Calculated properties

Q: What does transition-state theory on r2SCAN+rVV10 give for the reaction MoOCl4 → MoOCl3* + Cl* at a full inhibitor layer of ethanol (bound by EtOH → C2H5O* + ½ H2; 5.9 per nm²) on bare Mo(110) (1.54 nm² cell, gas at 10 Pa) (remark: not checked against measurements; an upper limit; the inhibitors move aside, over an unknown barrier; with estimated vibrations)?
A: The log10 of the fraction of impinging molecules that react at 400 °C is 0.0.